DFT results

1. RbYCdTe3 in Cmcm: r2SCAN+rVV10 total magnetic moment per atom 0.00 μB per atom
2. SrPt2Au3 in P6/mmm: r²SCAN total magnetic moment per atom 0.00 μB per atom
3. CsZnGaS3 in C2221: r²SCAN total magnetic moment per atom 0.00 μB per atom
4. NiMn12Cl26 in P-3: r2SCAN+U+rVV10 (remark: the magnetic order is undecided) total magnetic moment per atom 1.49 μB per atom
5. IrTeBr in P-3m1: r2SCAN+D4 total magnetic moment per atom 0.00 μB per atom
6. Ce2Ta5O9 in P4/mmm: PBE total magnetic moment per atom 0.17 μB per atom
7. Mn4CrO8 in Cm: r2SCAN+U total magnetic moment per atom 0.00 μB per atom
8. K2IrTlH6 in Fm-3m: r²SCAN total magnetic moment per atom 0.00 μB per atom
9. Ba2PtTe in Fm-3m: r2SCAN+rVV10 total magnetic moment per atom 0.00 μB per atom
10. BaCu2O2 in Cmcm: r²SCAN total magnetic moment per atom 0.00 μB per atom
11. NbFe4Al5 in P4/nmm: r²SCAN total magnetic moment per atom 0.00 μB per atom
12. CsIrS2 in R-3m: r²SCAN total magnetic moment per atom 0.00 μB per atom
13. Ca2EuN2 in P-3m1: r²SCAN (remark: the magnetic order is undecided) total magnetic moment per atom 1.40 μB per atom
14. LiEuGaS3 in Cmcm: r²SCAN (remark: the magnetic order is undecided) total magnetic moment per atom 1.17 μB per atom
15. RbInSn2Se6 in P6_3/mcm: r2SCAN+rVV10 total magnetic moment per atom 0.00 μB per atom
16. LiZnH2(BH4) in Cc: PBE total magnetic moment per atom 0.00 μB per atom
17. Mg3Hf4Al6 in P6/mmm: r²SCAN total magnetic moment per atom 0.00 μB per atom
18. RbLiCu2S3 in Ama2: r²SCAN total magnetic moment per atom 0.00 μB per atom
19. RbNaPbF6 in P312: r²SCAN total magnetic moment per atom 0.00 μB per atom
20. TmMg3TlPb3 in P6_3/mmc: r²SCAN (remark: 4f moments left out) total magnetic moment per atom 0.00 μB per atom
21. CsCrCl3 in I4/mcm: r2SCAN+U total magnetic moment per atom 0.80 μB per atom
22. V5Ga3 in I4/mcm: PBE total magnetic moment per atom 0.00 μB per atom
23. KMnHS in Cc: r2SCAN+rVV10 total magnetic moment per atom 0.00 μB per atom
24. Na3TiF6 in P21/c: r²SCAN (remark: the magnetic order is undecided) total magnetic moment per atom 0.10 μB per atom